DFT results

When NbNiGe (I4/mmm, tetragonal) is calculated with PBEsol, the lowest ω_opt(Γ) (< 0 if imaginary) is 121.2 1/cm, the e-ph resistivity at room temperature (I ∥ ab) is 47.55 μΩ-cm, the phonon-induced electrical resistivity in the c direction at room temperature is 25.11 μΩ-cm, the dimensionless electron–phonon coupling λ_el-ph is 0.251 and the average distance an electron travels between collisions at room temperature is 4.580 nm.